First-principles data

| compound | symmetry | system | theory | remark | result | measured |
|---|---|---|---|---|---|---|
| K4MgBi2 | R-3m | temperature: 300 | Boltzmann equation in r2SCAN | - | average lattice thermal conductivity at 300 K (r2SCAN) 0.82 W/mK; minimum principal component of κph(300 K) from the BTE at the r²SCAN level 0.72 W/mK; ratio of κL in the most conductive direction to that in the least conductive at 300 K (Boltzmann transport, r²SCAN) 1.20; ⟨Γ/ω⟩ (phonon BTE, r2SCAN, 300 K) 4.72 %; fractional contribution of intermode tunnelling to κph at T = 300 K from the phonon Boltzmann equation in r2SCAN 9.23 % | - |
| (-1 1 1)-oriented Bi4(O2)F10 surface | P-1 | - | r2SCAN+rVV10 | perhaps lowered by a distortion | surface energy γ 0.57 J/m² | - |
| CoNi | I41/amd | (111) surface | r²SCAN | - | surface energy γ 2.55 J/m² | - |
| Cs2In2Sb2I | Immm | - | r2SCAN+rVV10 | - | K0 16 GPa | - |
| Sr2InO(OH)3 | P3m1 | - | r²SCAN | - | formation enthalpy -1.85 eV per atom | - |
| SiC | P42/mnm | - | r²SCAN | - | crystal density 3.10 g/cm3; ΔE vs. competing phases 84 meV/atom; cohesive energy 6.35 eV per atom | SiC (2H wurtzite, P63mc): density 3.2 g/cm³ (single crystal, X-ray density, X-ray diffraction); SiC (phase not stated): cohesive energy 283 kcal/mol (heat of vaporization) |
| Ni(BrO3)2 | P3 | temperature: 300 | Boltzmann equation in the hybrid HSE06 | - | phonon ⟨Γ/ω⟩ at 300 K (HSE06, BTE) 6.00 %; ratio of coherences' conductivity κC to total lattice thermal conductivity at 300 K (Boltzmann equation, HSE06) 37.00 % | - |
| BaSr3Be4Si4 | P-3m1 | - | r²SCAN | - | magnetic moment per atom 0.00 μB/atom | - |
| YRu2GeC | Cmcm | spin-orbit: if heavy | r²SCAN | - | 300 K resistivity of 8-nm-wide square nanowires from r2SCAN, corrected for spin-orbit interaction where applicable 50.1 micro-ohm cm | - |
| CoTa2O6 | P42/mnm | - | r2SCAN+U | - | crystal density 8.31 g/cm3; ΔE vs. competing phases -42 meV/atom | - |
| Mo4Zn5Ga5 | Cmmm | - | r²SCAN | - | K0 134 GPa | - |
| ThOSe | P4/nmm | - | r²SCAN | - | electronic contribution to the dielectric constant from r2SCAN 7.54 | - |
| Te2Se | C2 | - | r2SCAN+rVV10 | - | crystal density 5.90 g/cm3; ΔE vs. competing phases -9 meV/atom; cohesive energy 2.59 eV per atom | - |
| Li2BaSnS4 | I-42m | - | r2SCAN+rVV10 | - | calculated Kane parameter Ep for the transition across the lowest direct bandgap 0.00 eV | - |
| KTiO(NO3)3 | P21 | - | HSE | - | calculated VBM–CBM gap 4.52 eV | - |
| YSF | P63/mmc | - | HSE | - | calculated minimum direct energy gap 4.37 eV | - |